Li3Sc(BO3)2 [P312]
functional: r2SCAN meta-GGA
volumetric mass density: 2.65 g/cm3
cohesive energy: 5.93 eV atom⁻¹

trirutile-type LiV2F6
functional: r2SCAN+U
volumetric mass density: 3.66 g/cm3
E_compound − E_competing phases: -15 meV/atom
density of states at the Fermi level: 0.25 per eV per atom

YFeC [P42/mmc]
functional: r2SCAN meta-GGA
volumetric mass density: 5.44 g/cm3
E_compound − E_competing phases: 25 meV/atom
cohesive energy: 5.75 eV atom⁻¹
density of states at the Fermi level: 0.42 per eV per atom

YZn2Ge2 [I4/mmm]
functional: r2SCAN meta-GGA
volumetric mass density: 6.53 g/cm3
E_compound − E_competing phases: 104 meV/atom
cohesive energy: 3.35 eV atom⁻¹
density of states at the Fermi level: 0.33 per eV per atom